Computed values

r2SCAN+rVV10, quasi-harmonic to first order run on In4SbAs3 [P-43m, #215] finished: mean linear thermal expansion from 300 to 1000 K by r2SCAN = 5.5 10⁻⁶/K, thermal pressure coefficient at 300 K by r2SCAN = 0.86 MPa/K, mean Grüneisen parameter at 300 K by r2SCAN = 0.64, mean linear thermal expansion at 300 K by r2SCAN with dispersion forces = 5.2 10⁻⁶/K